Bi2CaPb (space group #123), +0.5% uniaxial strain along [100] by WC => D(E) averaged from about 0.2 eV below to about 0.2 eV above E_F 0.583 states/eV per atom, ⟨v_F⟩ 6.816 10⁵ m/s
O6ReW (space group #123), +0.75% biaxial strain in the (001) plane by GGA-PBEsol => D(E) averaged from about 0.2 eV below to about 0.2 eV above E_F 0.170 states/eV per atom
HfPtSi2 (space group #26) by r2SCAN meta-GGA => D(E) averaged from about 0.2 eV below to about 0.2 eV above E_F 0.441 states/eV per atom
γ-TiCu (space group P4/nmm) by rev-vdW-DF2 => D(E) averaged from about 0.2 eV below to about 0.2 eV above E_F 0.618 states/eV per atom, ⟨v_F⟩ 3.718 10⁵ m/s
Ca2Pb3SnSb2 (space group P-4m2) by GGA-PBE => D(E) averaged from about 0.2 eV below to about 0.2 eV above E_F 0.567 states/eV per atom
LiPd (space group #166) by WC => D(E) averaged from about 0.2 eV below to about 0.2 eV above E_F 0.319 states/eV per atom, ⟨v_F⟩ 7.493 10⁵ m/s, VRH shear modulus G 34.57 GPa, isotropic Young's modulus in the Voigt–Reuss–Hill (VRH) scheme 92.06 GPa, structural energy difference relative to the P-6m2 form 3.78 meV per atom, VRH Poisson's ratio 0.331
MoS4V, 2D sheet, +0.8% uniaxial strain in its plane, at right angles to a shortest lattice vector by PW91 => D(E) averaged from about 0.2 eV below to about 0.2 eV above E_F 0.523 states/eV per atom
CaCd2O4Sr (space group #123) by MS2 => D(E) averaged from about 0.2 eV below to about 0.2 eV above E_F 0.090 states/eV per atom